{"formula": "RuIr2Co2(10-11)", "sg": "R-3m, No. 166", "case": "9.1 Å film", "xc": "BEEF-vdW", "total magnetic moment per atom [μB/atom]": 0.74}
{"formula": "Co4Pt3(001)", "sg": "I4/mmm, No. 139", "case": "12.5 Å film", "xc": "PBEsol", "total magnetic moment per atom [μB/atom]": 1.14}
{"formula": "Fe5Ni", "case": "(010)-oriented film, about 15 Å thick ({110} on the underlying cubic axes), with Cr for the outermost Fe", "xc": "HSE06", "remark": "doubtful: the result may owe much to the strain of another method's geometry", "total magnetic moment per atom [μB/atom]": 2.55}
{"formula": "Cr2AgS4(001)", "sg": "C2/m, No. 12", "case": "5.3 Å film", "xc": "r2SCAN", "remark": "doubtful", "total magnetic moment per atom [μB/atom]": 0.14}
{"formula": "ScTiAg4", "sg": "P4/mmm", "case": "(110) surface, 9.7 Å film", "xc": "r2SCAN", "total magnetic moment per atom [μB/atom]": 0.24}
{"formula": "MnNi2O4", "sg": "Fd-3m, No. 227", "xc": "MS2", "total magnetic moment per atom [μB/atom]": 1.00}
{"formula": "MnCuGa", "sg": "P63/mmc, No. 194", "xc": "PBEsol", "total magnetic moment per atom [μB/atom]": 0.95}
{"formula": "CsVSe2(100)", "sg": "C2/c, No. 15", "case": "10.5 Å film", "xc": "HSEsol", "total magnetic moment per atom [μB/atom]": 0.50}
{"formula": "Zr3MoV2Si3", "sg": "Amm2, No. 38", "xc": "PBEsol", "total magnetic moment per atom [μB/atom]": 0.29}
{"formula": "CuTa2O6 (copper(II) tantalate)", "sg": "P-1, No. 2", "xc": "HSE12s", "remark": "not the ground state", "total magnetic moment per atom [μB/atom]": 0.11}
{"formula": "Mn2PAs", "sg": "Pmn21", "case": "(010) surface, 10.6 Å film", "xc": "PBEsol", "total magnetic moment per atom [μB/atom]": 0.97}
{"formula": "Mn2FeAl3(110)", "sg": "P4/mmm, No. 123", "case": "8.0 Å film", "xc": "r2SCAN", "total magnetic moment per atom [μB/atom]": 1.29}
{"formula": "TlCrOsO6(11-20)", "sg": "P312, No. 149", "case": "10.2 Å film", "xc": "r2SCAN", "total magnetic moment per atom [μB/atom]": 0.22}
{"formula": "TmAg2In(110)", "sg": "Fm-3m, No. 225", "case": "9.7 Å film", "xc": "PBEsol", "remark": "doubtful", "total magnetic moment per atom [μB/atom]": 0.33}
{"formula": "NiTa2O6", "sg": "P42/mnm", "case": "(001) surface, 4.5 Å film", "xc": "PBEsol", "total magnetic moment per atom [μB/atom]": 0.22}
{"formula": "Mn2Co2Ni2Au2N", "sg": "Fmmm", "xc": "PBEsol+SOC", "total magnetic moment per atom [μB/atom]": 1.01}
{"formula": "MnFe2Pt2Ni", "sg": "P4/mmm, No. 123", "xc": "vdW-DF2", "remark": "not the ground state", "total magnetic moment per atom [μB/atom]": 1.76}
{"formula": "Mn3Si4", "sg": "I4/mmm, No. 139", "xc": "PBEsol", "total magnetic moment per atom [μB/atom]": 0.00}
{"formula": "K2MnI5", "sg": "I4mm, No. 107", "xc": "r2SCAN", "total magnetic moment per atom [μB/atom]": 0.50}
{"formula": "CeOBiS2", "sg": "P4/nmm, No. 129", "xc": "vdW-DF2", "total magnetic moment per atom [μB/atom]": 0.14}
{"formula": "CoAg2Cu(11-20)", "sg": "R3m, No. 160", "case": "4.1 Å film", "xc": "r2SCAN", "total magnetic moment per atom [μB/atom]": 0.51}
{"formula": "Hf2ZrCo3", "sg": "P4/mmm", "case": "(110) surface, 6.6 Å film", "xc": "HSE06", "total magnetic moment per atom [μB/atom]": 0.33}
{"formula": "TiVO3(010)", "sg": "P21/m, No. 11", "case": "10.1 Å film", "xc": "PBEsol", "remark": "doubtful: the cell isn't fully relaxed", "total magnetic moment per atom [μB/atom]": 0.02}
{"formula": "MgSc2Mn", "sg": "P4/mmm, No. 123", "xc": "PBEsol", "total magnetic moment per atom [μB/atom]": 0.20}